Simulation summary

KBeSb (P-6m2) by r2SCAN meta-GGA => computed least direct gap 1.55 eV
Sr$_{2}$Hf(CN$_{2}$)$_{4}$ (C2/m, No. 12) by HSE06 hybrid DFT => computed least direct gap 3.92 eV
IrBrCl$_{2}$ (C2/m, No. 12) by HSE06 hybrid DFT => computed least direct gap 3.04 eV
Ba$_{3}$SnO$_{3}$Te (P6$_{3}$mc, No. 186) by HSE06 hybrid DFT => computed least direct gap 2.47 eV
palladous chloride (C2/c, No. 15) by r²SCAN+rVV10 => computed least direct gap 1.40 eV
Bi(C2O4)F (C2/m) by HSE06 hybrid DFT => computed least direct gap 4.65 eV
zinc aluminate spinel (Fd$\bar{3}$m, No. 227) by HSE06 hybrid DFT => computed least direct gap 5.98 eV, density 4.62 g/cm³, energy above competing phases -70 meV/atom [lab value: density = 4.62 g/cm³ (gahnite)]
LiLaSe2 (I41/amd, #141) by HSE06 hybrid DFT => computed least direct gap 2.65 eV